First-principles data

1. aminated (001) facet of monoclinic HfO2 with bridge sites occupied by NH2 at 3.8 groups/nm² and OH at 3.8 groups/nm², reaction O-H* + MoF6 → O-MoF5* + HF, surface cell area 1.06 nm²: optB88-vdW//r2SCAN+rVV10 (remark: r2SCAN+rVV10 missed its lab check on barriers; a lower path may exist; includes a surface proton's move; the slab has a lower form) activation energy from the adsorbed state 0.74 eV
2. pristine (100) surface of TiN, reaction C2H5S2* → C2H4S + S* + H* at a full inhibitor layer of 1,2-ethanedithiol (bound by ethanedithiol → C2H5S2* + ½ H2; 3.4 per nm²), surface cell area 1.78 nm²: rev-vdW-DF2//r2SCAN+rVV10 (remark: r2SCAN+rVV10 missed its lab check on layers' densities and losses) activation barrier 2.25 eV, heat of reaction at the DFT energy level (ΔE), to adsorbed products 1.60 eV, E_rxn, separated final state 2.53 eV, desorption energy of the gaseous by-product 0.92 eV
3. amorphous SiO2 with 4.1×10¹⁴ OH/cm², reaction O-H* + Ni(dmap)2 → O-Ni(dmap)* + Hdmap (Ni(dmap)2 = bis(1-dimethylamino-2-propoxo)nickel), surface cell area 1.45 nm²: optB88-vdW//r2SCAN+rVV10 (remark: r2SCAN+rVV10 missed its lab check on barriers; a spin crossing wasn't calculated; a structure isn't fully relaxed; an unconfirmed saddle; its electronic state is in doubt; one patch of a glass that a learned potential made; the path was followed in a higher electronic state; the slab has a lower form) activation energy from the adsorbed state 0.52 eV, ETS − E(separated reactants) -1.69 eV